Formula & Symmetry & Method & DOS within ~0.2 eV of EF [states/eV per atom] \\
\hline
HfTaNbN3 & P3m1 & DFT (PBEsol) & 0.379 \\